DFT-r2SCAN run on BaSr3Sb4O14 in Amm2 (remark: doubtful: the cell and its end members may not have kept one structure) finished: alloy formation enthalpy from the Cmcm parent compounds Sr2Sb2O7 and Ba2Sb2O7 = 5.137 meV/atom
AM05 run on ordered Ba1.5Sr0.5Sb2O7 in Amm2 (remark: doubtful: it includes the strain energy of another functional's geometry) finished: alloy formation enthalpy from the Cmcm parent compounds Sr2Sb2O7 and Ba2Sb2O7 = 1.021 meV/atom